Computed values

formula & system & theory & remark & solute-induced increase in specific grain boundary resistance [fΩ m²] & ASR (area-specific resistance) [fΩ m²] & R̄ [%] & G/A (Landauer) [×10¹⁵ S/m²] \\
\hline
Ru at the Σ9 (114)[1-10] symmetric tilt grain boundary in fcc Ir & substituting for Ir, 3.19 solute atoms per nm² & PBEsol + SOC + Landauer transport & the same calculation in r2SCAN missed its lab check on pure metals' clean boundaries; a lower structure may exist; the solute hardly binds there; the solute's site lies off the boundary plane; may not be converged & 0.013 & 0.598 & 53.8 & 0.9003 \\
Ru solutes at the symmetric Σ3 (111)[1-10] tilt boundary in bcc W & replacing W, 5.75 solute atoms per nm² & PBEsol + SOC + Landauer transport & the same calculation in r2SCAN missed its lab check on pure metals' clean boundaries; may not be converged & 0.84 & 2.29 & 64.5 & 0.2822 \\
Sn on the Al site at the Σ3 (111)[1-10] symmetric tilt grain boundary of CsCl-type RuAl & 6.49 at/nm² of solute & LAK + Landauer transport & the same calculation in r2SCAN missed its lab check on pure metals' clean boundaries; may not be converged & -0.5 & 1.03 & 58.9 & 0.5701 \\
Co substituting for Ni at the (011) twin boundary in MnP-type NiSi & 3.01 solute atoms per nm² & LAK + Landauer transport & the same calculation in r2SCAN missed its lab check on pure metals' clean boundaries; the solute hardly binds there; the solute's site lies off the boundary plane; may not be converged & 1.25 & 3.14 & 63.7 & 0.2030 \\
Mn at the Σ7(321)[-111] symmetric tilt GB in fcc Cu & replacing Cu, 4.18 solute atoms per nm² & PBEsol + Landauer transport & the same calculation in r2SCAN missed its lab check on pure metals' clean boundaries; the solute changed the boundary's structure; the functionals differ widely on the added resistance; what a magnetic solute adds depends strongly on the functional; may not be converged & 0.101 & 0.256 & 22.7 & 0.8852 \\
Sn at the Σ7 (321)[-111] symmetric tilt grain boundary in bcc Mo & substituting for Mo, 1.08 solute atoms per nm² & LAK + Landauer transport & the same calculation in r2SCAN missed its lab check on pure metals' clean boundaries; may not be converged & 0.068 & 0.870 & 49.9 & 0.5738 \\
Cl at the (11-23)[1-100] symmetric tilt grain boundary in hcp Ru & substituting for Ru, 3.63 solute atoms per nm² & PBEsol + Landauer transport & the same calculation in r2SCAN missed its lab check on pure metals' clean boundaries; the solute changed the boundary's structure; may not be converged & 0.152 & 0.799 & 58.1 & 0.7265 \\
cobalt at a coherent Σ3 (111)[1-10] twin boundary in face-centered cubic rhodium & replacing Rh, 3.2 solute atoms per nm² & LDA + Landauer transport & the same calculation in r2SCAN missed its lab check on pure metals' clean boundaries; what a magnetic solute adds depends strongly on the functional; may not be converged & 0.0757 & 0.153 & 25.2 & 1.648 \\
hydrogen at a Σ3 (112)[1-10] symmetrical tilt grain boundary in face-centered cubic aluminum & at interstitial sites, 5.12 atoms nm⁻² of solute & r2SCAN + Landauer transport & this method missed its lab check on pure metals' clean boundaries; the solute changed the boundary's structure; may not be converged & 0.097 & 0.435 & 38.1 & 0.8754 \\
Si-site Ta in the (112)[1-10] symmetric tilt GB of MoSi$_2$ (C11b) & 1.22 at/nm² of solute & PBEsol + Landauer transport & the same calculation in r2SCAN missed its lab check on pure metals' clean boundaries; the functionals differ widely on the added resistance; may not be converged; sensitive to the cell, as the crystal has few channels & -2.2 & 11.5 & 62.4 & 0.05433 \\
Cu substituting for Co at the Σ9 (221)[1-10] symmetric tilt grain boundary of fluorite CoSi$_2$ & 2.36 at/nm² of solute & r2SCAN + Landauer transport & this method missed its lab check on pure metals' clean boundaries; may not be converged & 0.070 & 2.05 & 62.4 & 0.3049 \\
interstitial C at the Σ5 (310)[001] symmetric tilt grain boundary in θ-CuAl2 & 1.1 at/nm² of solute & r2SCAN + Landauer transport & this method missed its lab check on pure metals' clean boundaries; may include another fault beside the boundary; may not be converged & 0.215 & 0.717 & 39.9 & 0.5564 \\
substitutional Ru on Ti sites at the (131) twin boundary in C54 TiSi$_2$ & 2.74 at./nm² of solute, a < b < c & r2SCAN + Landauer transport & this method missed its lab check on pure metals' clean boundaries; may not be converged & 0.79 & 2.74 & 63.1 & 0.2305 \\